First-principles data

PBE run on CuNbO3 (R-3c), -3% uniaxial strain along [11-20] finished: strain averaged over the two transverse directions = 1.215 %
PBEsol run on alpha-quartz GeO2 (P3221), +1.5% uniaxial strain along [1-100] finished: strain averaged over the two transverse directions = -0.378 %
PBE run on TaNiAl2 intermetallic (I-4m2), uniaxially strained by -4.5% along [001] finished: strain averaged over the two transverse directions = 1.639 %
PBEsol run on GdGa2AlO6 (R3), -1.5% uniaxial strain along [0001] finished: strain averaged over the two transverse directions = 0.314 %
PBE run on lead zirconium tin oxide Pb2ZrSnO6 (R3m), uniaxially strained by -1.5% along [0001] finished: strain averaged over the two transverse directions = 0.348 %
r2SCAN run on V4CN3 (P3m1), uniaxially strained by -2.25% along [11-20] finished: strain averaged over the two transverse directions = 0.759 %
PBEsol run on BiPd intermetallic (P63/mmc), uniaxially strained by +1.6% along [1-100] finished: strain averaged over the two transverse directions = -0.665 %